Simulation summary

Li17CoO18 (C2), middle pair by DFT-HSE06 => minimum distance between the two cobalt atoms 2.968 Å
Co1 Cr7 Mo2 Sc2 (Cmm2), small pair separation by DFT-r2SCAN => minimum distance between the two cobalt atoms 2.516 Å